DFT results

formula & space group & theory & atomic volume [A^3/atom] \\
\hline
monoclinic HfSSe & P2_1/m, #11 & PET-OMat-S+D3(BJ) (machine-learned potential) & 23.1 \\
HfZrGe2O8 & I-4m2 & DFT (PBE) & 12.0 \\
HfZr2SnS8 & Cm & PET-OMat-S+D3(BJ) (machine-learned potential) & 22.1 \\
trigonal SnWS2TeSe & P3m1, #156 & rVV10 & 23.6 \\
trigonal rhodium silicide (Rh3Si2) & P-3m1, #164 & PET-OMat-S (machine-learned potential) & 14.1 \\
rhombohedral aluminum indium oxide (AlInO3) & R3c, #161 & DFT (PBEsol) & 10.2 \\
tetragonal barium cobalt nickel arsenide (BaCoNiAs2) & I-4m2, #119 & DFT (PBEsol) & 19.2 \\
tetragonal Pt-Cu-Al compound PtCuAl4 & I422, #97 & EAM (force field) & 16.2 \\
VWCo2Si2 & Pmc21 & PET-OMat-S (machine-learned potential) & 12.3 \\
trigonal zirconium titanium vanadium nitride (ZrTiVN3) & P3m1, #156 & DFT (PBEsol) & 9.8 \\
tetragonal Zn6Te4SSe & P-4m2, #115 & DFT-LDA & 24.8 \\
monoclinic TiTaGe2Si2 & C2, #5 & DFT (PBEsol) & 14.9 \\
hexagonal vanadium chromium tantalum carbide (V2CrTa3C6) & P-6, #174 & DFT-LDA & 10.5 \\
orthorhombic cesium telluride (Cs2Te) & Pnma, #62 & PET-MAD-S 1.6 (machine-learned potential) & 52.5 \\
Fe2CoPd & P4/mmm & DFT (PBEsol) & 12.1 \\
monoclinic K-La-Al compound KLaAl8 & C2/m, #12 & PET-OMat-S (machine-learned potential) & 22.2 \\